## Hf4S2Se5Te (space group Pm), P-on-Se substitution (site 5 of 5), 1 in 10
MS0 results
calculated occupied-unoccupied gap: 0.000 eV

## SnGe11 (space group Cm)
r2SCAN meta-GGA results
average DOS within approximately ±0.4 eV of the Fermi level: 0.032 states/eV per atom

## AgSn4Se5(110) slab (space group I4/m), 19.6 Å film
r2SCAN meta-GGA results
work function Φ: 4.7 eV

## MgCN2 (magnesium carbodiimide) (space group I-42d), (110) facet, 15.8 Å film
vdW-DF2 results
remark: doubtful: the cells may differ in a second way, such as a distortion that only some of them made, so their differences needn't come from the stated change
electron affinity: 2.5 eV

## RhPtSi (space group F-43m), Ir-on-Pt substitution, 1 in 8
MS-B86bl results
remark: doubtful: it includes the strain energy of another functional's geometry
substitution energy E_sub: 0.7 eV

## BaHgSe2 (space group Pmc21), Cl substituting for Se (site 4 of 4), 1 in 16
GAM results
remark: doubtful
total spin moment per cell: 0.333 μB
maximum local spin moment: 0.054 μB

## Rb2NiF5 (space group P4/mmm), Ba-on-Rb substitution, 1 in 8
HSE06 hybrid DFT results
calculated widest band gap in the vicinity of the Fermi level: 2.197 eV
calculated occupied-unoccupied gap: 0.000 eV
total spin moment per cell: 5 μB
maximum local spin moment: 1.199 μB

## ZrCu7Al5 (space group Cm), neutral antisite Zr on the Al sublattice (next to 5 Al, 8 Cu and 1 Zr), 26-atom cell
r2SCAN meta-GGA results
mean outward displacement of first-shell atoms from the defect site: 0.049 angstrom
largest displacement magnitude among host-lattice atoms: 0.137 angstrom

## NaBi2NbO6(010) slab (space group P21/c), 9.1 Å film
HSE06 hybrid DFT results
calculated smallest valence-to-conduction band gap at the same k-point: 3.461 eV

## NbNi2 (space group I4/mmm)
r2SCAN meta-GGA results
V/N: 13 Å³/atom

## NiCu6Zn (space group P4/mmm)
vdW-DF3-opt1 results
average DOS within approximately ±0.4 eV of the Fermi level: 0.364 states/eV per atom

## Co13Au2Ni12 (space group Cm), close pair
PET-OMat-S (machine-learned potential) results
E(pair) − E(isolated defects): -0.071 eV